First-principles data

amorphous oxide with a metal composition of In:Ga:Zn = 2:1:3, metal with a share of the trapped electrons at interstitial H (charge -1; with two electrons trapped on metals) / LAK ΔSCF on r2SCAN geometries (remark: not checked against measurements; a learned potential made the glass; without the cell's charged background, about 0.2 eV higher per unit of positive charge; some sites may ionize in a larger cell; most sites include a lasting rearrangement of the glass; most sites are probably less stable than at charge +1) / ΔEB(Ga 2p) relative to the Ga average in the defect-free film (mean of 5 sites where the atom is Ga): -0.45 eV / Ga 2p CLS (min. of 5 Ga sites, site BE minus average Ga BE in the defect-free film): -0.79 eV / Ga 2p chemical shift with respect to the average Ga 2p binding energy in the defect-free film, highest of 5 sites where that atom is gallium: -0.30 eV
HCl* → Cl* + H* on Al-terminated Al3Ta(110) with 9.3 C/nm² precoverage, surface cell area 1.4 nm² / r2SCAN+rVV10//rev-vdW-DF2 (remark: the same calculation in rev-vdW-DF2 missed its lab check on clean surfaces' barriers; the layer has a lower arrangement that the search missed; the barrier may be far too high, as the path may not begin at the reactant's lowest pose; the surface itself rearranges; the layer rearranges into a higher form than its reference, and a lower one may exist; the search may have missed a lower arrangement of the layer; may include a further rebuilding of the surface; any barrier to entering the layer is left out) / Ea,app (from the gas-phase reactant): -0.12 eV
CH3CH(CH3)O(a) → CH3C(CH3)O(a) + H(a) on the Pt(111) facet / harmonic transition-state theory on rev-vdW-DF2 (remark: this method missed its lab check on barriers) / base-10 logarithm of the forward reaction rate constant in s⁻¹ at 200 °C: 12.4 / base-10 logarithm of the forward reaction rate constant in s⁻¹ at 300 °C: 12.6 / base-10 logarithm of the forward reaction rate constant in s⁻¹ at 400 °C: 12.7 / lg(k_rev/s⁻¹) at 300 °C, site-normalised, unit coverages: 5.5
interstitial oxygen just below the Si/Ti-terminated (210) surface of TiSi, axes b < c < a, 1.0 O atoms/nm², most stable site 2.15 to 4.3 Å deep / RPBE on rescaled rev-vdW-DF2 geometries (remark: the same calculation in rev-vdW-DF2 missed its lab check on pure metals) / O absorption energy relative to H2O(g) − H2(g) (negative if exothermic): 1.18 eV / relative energy (on-surface oxygen taken as zero): 2.39 eV
asymmetric 40.5° grain boundary (5 -14 3)/(-5 -13 6) (Σ23) in fcc Al / r2SCAN / excess volume per area, ΔV/A: 0.46 angstrom
adsorbate-free Mo (110) facet, surface Mo atom (bonded to 10 Mo, and to Si of the adsorbate; level with the adsorbate-free surface's top heavy atom; one of 4 alike) beside reacted SiBr4 (split into BrSi (on Mo) and 3 × Br (on Mo)), surface coverage 0.89 nm⁻² / RPBE ΔSCF on r2SCAN+rVV10 geometries (remark: its lab check passed, but had no case like this; other products may be lower) / Mo 3d5/2 binding energy (referenced to the Fermi level, calibrated to one measured line): 227.57 eV / ΔBE(Mo 3d5/2) vs. the substrate peak: -0.33 eV
H impurity at the Sigma 11 (332) symmetric tilt boundary about [1-10] in fcc Cu, 1 solute atom per 1.20 nm² / RPBE (remark: the same calculation in r2SCAN missed its lab check) / segregation energy at the most stable site, relative to an interstitial site in bulk Cu (negative = favorable segregation): -0.13 eV
bare monoclinic HfO2(001), Ta atom (in C10H30N5Ta; bonded to 5 N, and to O of the surface) of reacted Ta(NMe2)5 (split into C8H24N4Ta (on Hf and O) and C2H6N (on Hf)), coverage 0.95 per nm² / r2SCAN ΔSCF on r2SCAN+rVV10 geometries (remark: its lab check passed, but had no case like this; the surface is metastable, as it has a lower form; includes a rearrangement of the slab; its calibration, in a metal, may not carry over; other products may be lower; less sure for a transition metal in a compound) / Ta 4f7/2 binding energy (referenced to the vacuum level of the adsorbate-free surface, calibrated to one measured line): 30.68 eV
perovskite SrZrO3 with 1 Mg for Zr and 1 O vacancy in 8 formula units, lowest arrangement found, stress-free, space group P1, pseudocubic axes a ≤ b ≤ c, single domain at 0 K and fixed strain / PBEsol (remark: the same calculation in r2SCAN+rVV10 missed its lab check; the cell is polar, so this may be a frozen ferroelectric's response) / mean static dielectric constant ε0: 30.9 / static κ along the a axis: 28.7 / static relative permittivity along the b axis: 35.2 / static permittivity εc: 28.7
Co(0001) surface, no adsorbates or surface termination groups, reaction AlCl3 → AlCl2* + Cl* (dissociative adsorption), 0.84 nm² surface cell / rev-vdW-DF2//r2SCAN+rVV10 (remark: r2SCAN+rVV10 missed its lab check on barriers; a barrierless path may exist; a higher saddle may lie on the way; the saddle covers only a later part of the step; the saddle may be that of another motion) / Ea from the start of the path: 0.02 eV / transition-state energy relative to the separated reactants: -1.88 eV
the reaction MoF6(g) + 7/2 SiH2I2(g) → MoSi2(s) + 3/2 SiF4(g) + 7 HI(g) / optB88-vdW//rev-vdW-DF2 (remark: this method missed its lab check, putting depositions too far uphill) / ΔE_rxn (electronic): -2.76 eV / reaction free energy ΔG(T = 200 °C, pi = 1 bar for each gas): -5.16 eV / reaction free energy ΔG(T = 300 °C, pi = 1 bar for each gas): -5.60 eV / reaction free energy ΔG(T = 400 °C, pi = 1 bar for each gas): -6.04 eV
α-quartz SiO2 (P3221), interstitial B, net spin 0 μB at charge +1 and 1 μB at charge 0, in a metastable form at charge +1 / HISS (remark: one charge is never the lowest (negative U)) / configuration coordinate displacement ΔQ for the +1/0 transition: 3.93 amu^½ Å / maximum displacement of any atom between the q = +1 and q = 0 geometries: 0.49 angstrom